Computed values

## 3R-NbS₂
SCAN results
DOS near E_F (about ±0.2 eV): 0.842 states/eV per atom
average Fermi velocity: 2.454 10⁵ m/s

## HfS₄Sn in #123, at a pressure of 1 GPa
DFT-LDA results
DOS near E_F (about ±0.2 eV): 0.543 states/eV per atom

## Ag₅Sn₂Zr in #25
DFT (r2SCAN) results
DOS near E_F (about ±0.2 eV): 0.423 states/eV per atom

## AgCuIn₅Sn in #99, at a pressure of 1.5 GPa
LAK results
remark: doubtful
DOS near E_F (about ±0.2 eV): 0.322 states/eV per atom

## BiSr in #63
DFT (PBE) results
DOS near E_F (about ±0.2 eV): 0.745 states/eV per atom
average Fermi velocity: 4.188 10⁵ m/s

## MoN₂W in #164, under biaxial strain of +0.5% in the (0001) plane
DFT (PBE) results
DOS near E_F (about ±0.2 eV): 0.447 states/eV per atom
average Fermi velocity: 7.186 10⁵ m/s
energy difference ΔE with respect to the unstrained lattice: 0.846 meV per atom
mean in-plane stress (negative in compression): 3.192 GPa

## Nb₃W in #166, lattice parameters set to WMo₃ values
DFT (PBE) results
DOS near E_F (about ±0.2 eV): 0.974 states/eV per atom
average Fermi velocity: 6.251 10⁵ m/s

## gamma-Ni
DFT (PBEsol) results
DOS near E_F (about ±0.2 eV): 1.659 states/eV per atom
average Fermi velocity: 2.849 10⁵ m/s
spin polarization near the Fermi level: -79.51 %
largest local magnetic moment (spin contribution): 0.604 Bohr magnetons
measured: ordered moment = 0.6 μB (fcc, for Ni, 0 K, neutron diffraction)